DFT results

Within r2SCAN ΔSCF on HSE06 geometries, a C atom (bonded to 1 C at 1.51 Å and 3 Si at 1.96 to 1.99 Å; 1.6 Å from the defect's centre; 5.5 Å into the 4H-SiC from the interface) at a Si vacancy (charge +2; 6.8 Å into the 4H-SiC from the interface) in a stack of SiO2 on 4H-SiC(11-20) (remark: atoms' shifts narrowly missed their lab check; one small model of the interface; atoms move off their sites) is found to have a C 1s core-level shift relative to the same atom in the defect-free structure of 1.80 eV.
Within ωB97M-V/SMD//B3LYP-D4 with no outer waters and a literature proton hydration energy, the equilibrium [Ba(C5H7O2)(H2O)7]⁺ + H2O ⇌ [Ba(C5H7O2)(OH)(H2O)7] + H⁺ in aqueous solution (ligand, in any protonation state: acetylacetonate) (remark: this method missed its lab check; the method's mean absolute error on like measurements is 4.1 log units) is found to have a pKa value at 25 °C of 15.3 and a standard molar Gibbs energy of reaction at 25 °C of 87.6 kJ/mol.
Cu diffusion along the coincidence interface of Ru(0001) with Si-terminated 3C-SiC(111) (matched at 4:3 surface cells, rotated by 30°, SiC strained by 1.4% and 1.4%) was studied in r2SCAN (remark: this method missed its lab check; an idealized interface; metastable, as the host can rebuild around the defect), where its activation enthalpy of diffusion in the [2-1-10] direction, including any defect formation enthalpy equals 3.44 eV, its activation enthalpy of diffusion in the [01-10] direction, including any defect formation enthalpy equals 3.44 eV, its change in diffusion activation energy from bulk to boundary (direction of lowest activation energy) equals -1.30 eV and its ΔQ + E_seg for the direction of lowest activation energy, with ΔQ = Q_gb − Q_bulk equals -2.04 eV.
The complex formed by N in an interstitial position and a Ti-on-Hf substitution in monoclinic HfO2 [P2_1/c] (net spin 0 μB at charge +1 and 1 μB at charge 0, in a metastable form at charge +1) was studied in HISS (remark: a lower electronic state was found; one charge is never the lowest (negative U); the host also self-traps holes; such barriers missed their lab check, and real ones can be far lower), where its ΔE_b for hole capture, q = 0 (classical, from potential energy curves along the configuration coordinate) equals 0.10 eV and its activation barrier for capture of a hole at charge 0, Marcus model equals 0.09 eV.